{"formula": "KAg3SnSe4", "sg": "P-43m, #215", "xc": "GAM", "incompressibility [GPa]": 16}
{"formula": "InSbSe2", "sg": "P4/mmm, #123", "xc": "DFT-PBEsol", "incompressibility [GPa]": 61}
{"formula": "HfZr3Ta4N4", "sg": "I4mm, #107", "xc": "DFT-PBEsol", "incompressibility [GPa]": 233}
{"formula": "MgPd4Zn2Ga", "sg": "P4/mmm, #123", "xc": "MACE-MPA-0 (machine-learned potential)", "incompressibility [GPa]": 111}